DFT results

Crystal	System	Theory	Remark	ICOHP(Br-Hf), mean for added Br bonded to 2 Hf [eV]	⟨ICOBI⟩(Br–Hf), added Br, CN_Hf = 2
initially bare amorphous HfO2, after replacing 0.8 O per nm² by 2 Br each	1.20 nm² cell	r2SCAN+rVV10	from a provisional projection; one patch of a glass that a learned potential made	-3.09	0.51